Simulation summary

Compound  Symmetry  Case  Method  Remark  Result
Al2PSb  P3m1  -1.5% uniaxial strain along [11-20]  r²SCAN  -  mean atomic volume 24.5 A^3/atom
IrSiTa  F-43m, #216  -  r²SCAN  -  lattice parameter a 5.921 angstrom; ρ_calc 12.84 g/cm^3; mean nearest-neighbour (NN) spacing 2.564 angstrom
AgHS  Aem2, #39  -1.5% biaxial strain in the (100) plane  LC-ωPBE  -  calculated minimum direct band gap 8.474 eV
BiCuHfS4  Imma, #74  -  PBEsol  -  θD from elastic constants 268.8 K
C2HfSi  Pmc21, #26  -2.4% biaxial strain in the (001) plane  PET-OMAD-S (machine-learned potential)  -  strain energy 17.52 meV atom⁻¹; half-trace of the in-plane stress tensor (compression negative) -9.012 GPa
Hf2TiS6  P-3m1  +2% biaxial strain in the (0001) plane  HSE06+D3  -  lowest optical phonon frequency at Γ (imaginary shown as negative) 15.21 1/cm
InGa4P3Sb2  R3m  +3% biaxial strain in the (0001) plane, other dimensions held  r²SCAN  -  strain energy 20.76 meV atom⁻¹; half-trace of the in-plane stress tensor (compression negative) 4.183 GPa
RhPt  R-3m  -  LDA  -  mean atomic volume 14.0 A^3/atom
BiBrCaS2  C2/m, #12  +3% biaxial strain in the (010) plane, other dimensions held  MACE-MPA-0 (machine-learned potential)  -  strain energy 8.148 meV atom⁻¹; half-trace of the in-plane stress tensor (compression negative) 1.353 GPa
Al2BGa3N6  P3m1, #156  -  r²SCAN  -  lowest optical phonon frequency at Γ (imaginary shown as negative) 84.44 1/cm
BeHgMg2S4  R3m, #160  -  LDA  -  mean atomic volume 20.5 A^3/atom
NbS2Te2W  P-6m2, #187  -  HLE17  -  mean density of states in a window of roughly ±0.2 eV centred on EF 0.888 states/eV per atom
TaNi6Ga  P4/mmm  -  r2SCAN+rVV10  -  ΔHf -0.35 eV per atom
Zr2NiIn  P4/mmm  -  PBEsol+DMFT  -  calculated electronic band gap 0.00 eV
Rb3TlCl4  I4/mmm  -1.5% biaxial strain in the (100) plane  BLYP  -  calculated electronic band gap 3.84 eV
Se2SnZn  R3m, #160  at 2 GPa  HSE06+D3(BJ)  -  mean atomic volume 24.6 A^3/atom
Co4CuY5  P4/mmm, #123  on the lattice of Sc5Co4Cu  r²SCAN  without LO-TO splitting  highest Γ-point phonon frequency 253 1/cm
CuRuW2  Cmmm, #65  on the lattice of W2RuPt  LDA (VWN)  doubtful  Fermi velocity averaged over the Fermi surface 4.518 10⁵ m/s
O3SrZn2  Immm, #71  -  r2SCAN+D4  without LO-TO splitting  highest Γ-point phonon frequency 593 1/cm
AlAsSeSi  P3m1, #156  -  HSE06+D3  -  lowest optical phonon frequency at Γ (imaginary shown as negative) 69.10 1/cm
Mo3Nb2Ta4  P-3m1, #164  -  HISS  -  calculated electronic band gap 0.00 eV
Ag5Pd  P2/m, #10  -  r²SCAN  -  mean density of states in a window of roughly ±0.4 eV centred on EF 0.253 states/eV per atom
CaLaPdRh  C2, #5  -  PBEsol  doubtful: it relaxed to a cell whose proportions differ from the given one's by over 8%  mean density of states in a window of roughly ±0.4 eV centred on EF 0.390 states/eV per atom; max. Γ phonon freq. (computed cell) 192.6 1/cm
CaMg2Pt3  P4/mmm  -  PBEsol  without LO-TO splitting  highest Γ-point phonon frequency 323 1/cm